Calculated properties

Calculations on cubic K₂SnCl₆ [Fm-3m, cubic] with r²SCAN+rVV10 yield a formation energy per atom of -1.8 eV/atom. In experiments on it, the formation enthalpy is -1518 kJ/mol, or -1.748 eV/atom (single crystal, 298 K).
Calculations on NiRuAs [P4/nmm, tetragonal] with GGA-PBE yield a formation energy per atom of -0.1 eV/atom.
Calculations on BaCuAl₄Ge₂ [P4/mmm, tetragonal] with r²SCAN yield a formation energy per atom of -0.4 eV/atom.
With HSE06+D3, we obtain for CuSbSeBr₂ [Pnma, orthorhombic] a formation energy per atom of -0.4 eV/atom.
Calculations on BaAg₃Ge₂ [P6/mmm, hexagonal] with r²SCAN yield a formation energy per atom of -0.1 eV/atom.
With r²SCAN+U, we obtain for KVCl₃ [Pnma, orthorhombic] a formation energy per atom of -1.9 eV/atom. In experiments on KVCl3 (phase not stated), the formation enthalpy is -235.1 kcal/mol.
Calculations on MnAu₂Zn [Fm-3m, cubic] with GGA-PBE yield a formation energy per atom of -0.1 eV/atom.
Calculations on LuOF [Pnma, orthorhombic] with r²SCAN+rVV10 yield a formation energy per atom of -4.2 eV/atom.